| Compound | Symmetry | Method | Remark | Highest Γ-point phonon frequency [cm⁻¹] |
|---|---|---|---|---|
| CoPS | #31 | DFT (PBEsol) | without LO-TO splitting | 464 |